DFT results

DFT (r2SCAN) predicts that Zr3Pd4Zn2 [C2/m] has a main component V_zz of the EFG tensor at Zn of -1.80 ×10²¹ V/m², a zinc electric field gradient (EFG) asymmetry parameter of 0.18, a modulus of the zinc nuclear quadrupole coupling e²Qq/h of 5.30 MHz and a highest nuclear quadrupole resonance frequency of zinc of 1.58 MHz.
DFT (r2SCAN) gives LiPaI6 [C2] a bandgap (r2SCAN, SOC not included) of 1.46 eV.